[r²SCAN] tetragonal Al2GaN3 [I-4m2], at 1.5 GPa: lowest Γ-point phonon frequency excluding acoustic modes (imaginary reported as negative) = 218.9 1/cm, average lattice thermal conductivity at 300 K = 137.4 W m⁻¹ K⁻¹, basal-plane (⊥ c) lattice thermal conductivity at T = 300 K = 163.8 W m⁻¹ K⁻¹, isotropic average of the lattice thermal conductivity tensor at 300 K in the absence of isotopic disorder = 144.4 W m⁻¹ K⁻¹
[PBEsol] orthorhombic Cd2MgS3 [Immm], +1.5% shear strain between [010] and [001]: lowest Γ-point phonon frequency excluding acoustic modes (imaginary reported as negative) = 78.06 1/cm, average lattice thermal conductivity at 300 K = 2.862 W m⁻¹ K⁻¹, isotropic average of the lattice thermal conductivity tensor at 300 K in the absence of isotopic disorder = 2.873 W m⁻¹ K⁻¹
[PBEsol] tetragonal CdLiPTe4 [I-4], -0.8% uniaxial strain along [110]: lowest Γ-point phonon frequency excluding acoustic modes (imaginary reported as negative) = 23.52 1/cm
[CHGNet 0.3.0 (machine-learned potential)] FeB [P-6m2]: lowest Γ-point phonon frequency excluding acoustic modes (imaginary reported as negative) = 468.4 1/cm
[rVV10] PtIn2 [Fm-3m]: lowest Γ-point phonon frequency excluding acoustic modes (imaginary reported as negative) = 122.7 1/cm
[PBEsol] trigonal C4Si2TaTi5 [P3m1]: lowest Γ-point phonon frequency excluding acoustic modes (imaginary reported as negative) = 82.12 1/cm, phonon-induced electrical resistivity parallel to the basal plane at 300 K = 20.61 μΩ·cm, c-axis electron-phonon resistivity at 300 K = 34.77 μΩ·cm, EPC constant λ = 0.335, electron mean free path λ (300 K) = 8.074 nm
[PET-MAD-S 1.6 (machine-learned potential)] trigonal BiIn4NP2 [P3m1]: lowest Γ-point phonon frequency excluding acoustic modes (imaginary reported as negative) = 20.40 1/cm
[PBEsol] TaWSi2C4 [P3m1]: lowest Γ-point phonon frequency excluding acoustic modes (imaginary reported as negative) = 70.08 1/cm
[r2SCAN+D3(BJ)] BaBi2O4 [C2/m]: lowest Γ-point phonon frequency excluding acoustic modes (imaginary reported as negative) = 36.88 1/cm
[PET-OMat-S (machine-learned potential)] trigonal NaRhS2 [P-3m1]: lowest Γ-point phonon frequency excluding acoustic modes (imaginary reported as negative) = 116.8 1/cm, average lattice thermal conductivity at 300 K = 11.37 W m⁻¹ K⁻¹, basal-plane (⊥ c) lattice thermal conductivity at T = 300 K = 15.65 W m⁻¹ K⁻¹, κL along the c axis at 300 K = 2.814 W m⁻¹ K⁻¹, isotropic average of the lattice thermal conductivity tensor at 300 K in the absence of isotopic disorder = 11.41 W m⁻¹ K⁻¹
[HISS+SOC] tetragonal K4SeTe [P4/mmm], on the lattice of Rb4TeSe: lowest Γ-point phonon frequency excluding acoustic modes (imaginary reported as negative) = 51.05 1/cm
[vdW-DF2] orthorhombic Co2MoW [Cmmm]: lowest Γ-point phonon frequency excluding acoustic modes (imaginary reported as negative) = 53.96 1/cm